DFT results

| formula | symmetry | case | functional | remark | result |
|---|---|---|---|---|---|
| Mg4ZnS3Se2 | R3m | - | DFT-r2SCAN | - | lowest optical phonon at the zone centre (negative if imaginary) 37.60 cm⁻¹; mean electronic relative permittivity 4.318; long-wavelength refractive index (mean over directions) 2.078; birefringence (extraordinary less ordinary index) -0.042 |
| AuSi | Immm | - | MACE-MPA-0 (machine-learned potential) | - | lowest optical phonon at the zone centre (negative if imaginary) 43.66 cm⁻¹ |
| Ga4C3 | R-3m | +1.6% biaxial strain in the (0001) plane | DFT-PBEsol | - | lowest optical phonon at the zone centre (negative if imaginary) 91.55 cm⁻¹ |
| Ga5Al2SbAs6 | R3m | - | DFT-r2SCAN | - | lowest optical phonon at the zone centre (negative if imaginary) 33.54 cm⁻¹ |
| HfTiPd | P4/nmm | using the HfTiCu cell parameters | DFT-HSE06 | - | lowest optical phonon at the zone centre (negative if imaginary) 74.35 cm⁻¹ |
| MnIr2Al | Fm-3m | using the MnCo2Al cell parameters | PET-OMat-S (machine-learned potential) | - | lowest optical phonon at the zone centre (negative if imaginary) 213.7 cm⁻¹ |
| Zr3MoRu2 | P4/mmm | - | DFT-HSE06 | - | lowest optical phonon at the zone centre (negative if imaginary) 87.28 cm⁻¹ |
| ordered HgSe0.8Te0.2 | R3m | uniaxially strained by +2.4% along [0001] | SevenNet-0 (machine-learned potential) | - | lowest optical phonon at the zone centre (negative if imaginary) 14.31 cm⁻¹ |
| nine-layer rhombohedral barium ruthenium trioxide | - | uniaxially strained by -0.8% along [0001] | DFT-PBEsol | - | lowest optical phonon at the zone centre (negative if imaginary) 49.99 cm⁻¹ |
| BeCdGe2As4 | I-4 | - | DFT-r2SCAN | - | lowest optical phonon at the zone centre (negative if imaginary) 70.95 cm⁻¹ |
| ZrIrZnIn | F-43m | uniaxially strained by -1% along [110] | DFT-PBEsol | - | lowest optical phonon at the zone centre (negative if imaginary) 99.40 cm⁻¹ |
| MoP | P-6m2 | +1.5% biaxial strain in the (11-20) plane | HSE03 | - | lowest optical phonon at the zone centre (negative if imaginary) 398.4 cm⁻¹ |
| Ir3Ru | Pm-3m | - | PET-OMat-S (machine-learned potential) | - | lowest optical phonon at the zone centre (negative if imaginary) 127.0 cm⁻¹ |
| ordered Cd0.5Zn0.5S | P-4m2 | - | DFT-PBEsol | - | lowest optical phonon at the zone centre (negative if imaginary) 61.87 cm⁻¹; mean lattice thermal conductivity at 300 K 14.81 W/(m K); lattice thermal conductivity across the c axis at 300 K 15.23 W/(m K); lattice thermal conductivity along the c axis at 300 K 13.99 W/(m K); mean lattice thermal conductivity at 300 K with a single isotope of each element 15.84 W/(m K) |
| Sc3Zr2TiCo6 | Cmmm | (001) biaxial strain, ε_∥ = +2.4%, ε_⊥ = 0 | DFT-PBEsol | - | lowest optical phonon at the zone centre (negative if imaginary) 93.15 cm⁻¹ |
| Rh2In3 | P-3m1 | uniaxially strained by -0.8% along [0001] | DFT-r2SCAN | - | lowest optical phonon at the zone centre (negative if imaginary) 104.2 cm⁻¹ |
| Sr2TaNbF14 | Pm | +0.75% biaxial strain in the (001) plane | DFT-r2SCAN | - | lowest optical phonon at the zone centre (negative if imaginary) 48.51 cm⁻¹; mean electronic relative permittivity 2.423; long-wavelength refractive index (mean over directions) 1.557 |
| VMnGa | I4mm | -0.75% uniaxial strain along [001] | DFT-PBEsol | - | lowest optical phonon at the zone centre (negative if imaginary) 186.6 cm⁻¹ |
| NaBaYWO6 | F-43m | - | DFT-PBEsol | - | lowest optical phonon at the zone centre (negative if imaginary) -104.1 cm⁻¹ |
| SrPbLaTaO6 | Cm | - | SevenNet-0 (machine-learned potential) | - | lowest optical phonon at the zone centre (negative if imaginary) 28.02 cm⁻¹ |
| BeHg2Se2Te | Imm2 | - | DFT-r2SCAN | - | lowest optical phonon at the zone centre (negative if imaginary) 22.59 cm⁻¹ |
| Ca2SnO4 (dicalcium stannate) | Pbam | 6 GPa | DFT-PBEsol | - | lowest optical phonon at the zone centre (negative if imaginary) 107.7 cm⁻¹; mean electronic relative permittivity 4.003; long-wavelength refractive index (mean over directions) 2.001 |
| FeSi | Pm-3m | -1% biaxial strain in the (110) plane | DFT (LDA) | - | lowest optical phonon at the zone centre (negative if imaginary) 318.7 cm⁻¹ |
| NaInI4 (sodium tetraiodoindate) | I-4 | - | DFT-PBEsol | doubtful: it relaxed to a cell whose proportions differ from the given one's by over 8% | lowest optical phonon at the zone centre (negative if imaginary) 20.45 cm⁻¹; mean electronic relative permittivity 3.554; long-wavelength refractive index (mean over directions) 1.885 |
| Cd2SnO4 (dicadmium stannate) | Pbam | +1.2% [001]/[010] shear strain | DFT-HSE06 | - | lowest optical phonon at the zone centre (negative if imaginary) 76.77 cm⁻¹ |
| In4Ga2P3As3 | P3m1 | 3 GPa | DFT-PBEsol | - | lowest optical phonon at the zone centre (negative if imaginary) 28.50 cm⁻¹ |
| Zr2FeHg | P4/mmm | - | DFT-PBEsol | - | lowest optical phonon at the zone centre (negative if imaginary) 84.41 cm⁻¹ |
| Rb2SBr4I2 | C2/m | - | DFT-PBEsol | - | lowest optical phonon at the zone centre (negative if imaginary) 17.32 cm⁻¹ |
| BaMg2O3 | Immm | -0.8% biaxial strain in the (100) plane | DFT-PBEsol | - | lowest optical phonon at the zone centre (negative if imaginary) 106.6 cm⁻¹; mean lattice thermal conductivity at 300 K 9.380 W/(m K); mean lattice thermal conductivity at 300 K with a single isotope of each element 9.569 W/(m K) |
| Mn3Pb | P63/mmc | - | DFT-PBEsol | - | lowest optical phonon at the zone centre (negative if imaginary) 23.34 cm⁻¹ |
| hcp Cd | P63/mmc | - | DFT-HSE06 | - | lowest optical phonon at the zone centre (negative if imaginary) 37.27 cm⁻¹ |
| In2Ga2AsP2Sb | P2 | -1% biaxial strain in the (100) plane | DFT-PBEsol | - | lowest optical phonon at the zone centre (negative if imaginary) 50.48 cm⁻¹ |